Computed values

Compound & System & Method & Remark & Fermi contact hyperfine coupling a$_{iso}$ of ¹⁷O [MHz] & b(¹⁷O) in A∥ = a + 2b [MHz] & ¹⁷O quadrupole coupling constant [MHz] & Local spin population from Voronoi analysis [electrons] \\
\hline
monoclinic HfO$_{2}$ & As-on-Hf substitution, charge -2, spin 1/2, about C1 symmetry, nucleus: O with 1 As at 1.86 Å and 2 Hf at 2.02 to 2.16 Å, 1.86 Å from the atom with the most spin & PBEsol on HSE06 geometries & this charge is never the stable one & -4.88 & -7.79 & -3.51 & 0.062 \\
α-quartz SiO$_{2}$ & H–Sn defect pair ($\mathrm{H_{i}}$–$\mathrm{Sn_{Si}}$), charge 0, spin 1/2, about C1 symmetry, nucleus: O with 2 Si at 1.62 Å, 3.4 Å from the atom with the most spin & PBEsol on HSE06 geometries & - & -7.36 & -1.24 & -5.06 & 0.019 \\